{"formula": "BaAlSi", "sg": "P2₁3, cubic", "xc": "DFT-r2SCAN", "atomic volume [Å³/atom]": 28.1}
{"formula": "RbAu", "sg": "F4̄3m, cubic", "xc": "G₀W₀@r2SCAN", "bandgap calculated with G0W0 [eV]": 5.23}
{"formula": "Pb₂Si₂O₇", "sg": "C2, monoclinic", "xc": "DFT-r2SCAN", "total magnetic moment per atom [μ_B/atom]": 0.00}
{"formula": "(201̄)-oriented Hf₁₁N₁₅ surface", "sg": "C2/m, monoclinic", "xc": "DFT-r2SCAN", "surface formation energy [J/m^2]": 1.52}
{"formula": "Ta₃Pt", "sg": "P4/nmm, tetragonal", "xc": "revTPSS", "total magnetic moment per atom [μ_B/atom]": 0.00}
{"formula": "Rb3InSb2", "sg": "Ibam", "xc": "DFT-r2SCAN", "calculated E_g^dir [eV]": 0.93, "calculated electronic band gap E_g with SOC included [eV]": 0.86}
{"formula": "ordered Mg₄.₅Zn₁.₅As₂Te₃", "sg": "P3m1, trigonal", "case": "neutral Te-site vacancy", "xc": "r2SCAN+rVV10", "M_tot(with vacancy) − M_tot(pristine) [Bohr magnetons]": 0.00}
{"formula": "Gd2MgNiO6", "sg": "P21/c", "xc": "DFT-r2SCAN", "bulk elastic modulus [GPa]": 174}
{"formula": "Yb6Nb13C18", "sg": "R-3", "xc": "DFT (LDA)", "bulk elastic modulus [GPa]": 255}
{"formula": "Sc₂O₂S", "sg": "P2₁/m, monoclinic", "xc": "DFT-r2SCAN", "density ρ [g/cc]": 3.49, "energy relative to competing phases [meV/atom]": 54, "cohesive energy [eV atom⁻¹]": 6.62}
{"formula": "ordered Hf₁₄.₅Ti₀.₅O₁₆N₉", "sg": "Cm, monoclinic", "xc": "DFT-HSE06", "calculated band gap E_g [eV]": 1.34}
{"formula": "K₂SbH", "sg": "P3₁, trigonal", "xc": "r2SCAN+rVV10", "atomic volume [Å³/atom]": 36.1}
{"formula": "2H-MoS2", "sg": "P63/mmc", "xc": "r2SCAN+rVV10", "modulus of elasticity in shear [GPa]": 33, "modulus of elasticity [GPa]": 83, "lab value": "Young's modulus 330 GPa (suspended thin sheets, average)"}
{"formula": "CuMg₄O₅", "sg": "C2/m, monoclinic", "case": "ion: O, by: vacancy, directions: 1", "xc": "a search for hops corrected in HSE06 (with a learned potential, which alone relaxed some or all structures)", "E_m(V_O) along the lowest-barrier path (HSE06) [eV]": 2.44}
{"formula": "CsCl-type ZrZn", "xc": "DFT-r2SCAN", "total magnetic moment per atom [μ_B/atom]": 0.00}
{"formula": "Ca2MgScAlSiS8", "sg": "P21/m", "case": "(111) surface", "xc": "DFT-r2SCAN", "surface formation energy [J/m^2]": 0.68}
{"formula": "(100)-oriented Cu₂ZnGeTe₂S₂ surface", "sg": "P1, triclinic", "xc": "r2SCAN+rVV10", "surface formation energy [J/m^2]": 0.54}
{"formula": "(001)-oriented NiTiF₈ surface", "sg": "P4̄2₁m, tetragonal", "xc": "r2SCAN+rVV10", "semi-local DFT ionization potential (IP) [eV]": 9.83, "χ (semilocal DFT) [eV]": 8.38}
{"formula": "(101̄0)-oriented V₂W surface", "sg": "P3̄m1, trigonal", "xc": "DFT-r2SCAN", "surface formation energy [J/m^2]": 3.14}
{"formula": "CsIr₂Al₉", "sg": "P6/mmm, hexagonal", "case": "H interstitial", "xc": "BEEF-vdW", "binding energy of a single interstitial H atom [eV]": 0.38, "ΔV_rel(H_i) [Å^3]": 3.4, "Δμ_tot of the cell upon incorporation of a single H atom [Bohr magnetons]": 0.00}
{"formula": "Li₅TiN₃", "sg": "Pmm2, orthorhombic", "case": "without spin polarization", "xc": "DFT-r2SCAN", "atomic volume [Å³/atom]": 9.7}
{"formula": "P₂S₇", "sg": "P1̄, triclinic", "xc": "GW (G₀W₀@r2SCAN)", "calculated band gap E_g [eV]": 3.41}
{"formula": "Li₆Rh₇Ir₂", "sg": "P3̄c1, trigonal", "xc": "a learned potential, on a structure that the potential relaxed and DFT didn't", "mean atomic volume of the structure optimised with a machine-learned potential and not with DFT [Å³/atom]": 14.14, "formation energy from a machine-learning potential on its own relaxed structure without DFT relaxation [eV atom⁻¹]": 0.013, "MLIP energy above competing phases (MLIP-relaxed structure, no DFT relaxation) [meV/atom]": 136}
{"formula": "HfNiB", "sg": "Pnma", "xc": "DFT-r2SCAN", "modulus of elasticity in shear [GPa]": 125, "modulus of elasticity [GPa]": 313}